Computed values

Calculations on Ca10MgCd (I4/mmm) with PBEsol+U+SOC yield a DOS within ~0.4 eV of E<sub>F</sub> of 1.053 states/eV per atom.
Calculations on MgZnSe2 (P-4m2) with SCAN+rVV10 yield a calculated E<sub>gap</sub> of 2.39 eV.
With PBEsol, we obtain for ScZr<sub>2</sub>Mg (I-4m2, no. 119) a direction-averaged ρλ of 13.66 10⁻¹⁶ Ω m², an in-plane ρλ product of 12.23 10⁻¹⁶ Ω m², a ρλ along the c-axis of 17.83 10⁻¹⁶ Ω m², a Poisson's ratio (Voigt–Reuss–Hill average) of 0.281, a polycrystalline longitudinal sound velocity of 5.086 km s⁻¹ and a transverse sound velocity v<sub>t</sub> of the polycrystalline aggregate of 2.805 km s⁻¹.
Calculations on In<sub>2</sub>Ga<sub>2</sub>AlP<sub>5</sub> (R3m, no. 160) with BEEF-vdW yield a formation enthalpy of -0.35 eV/atom.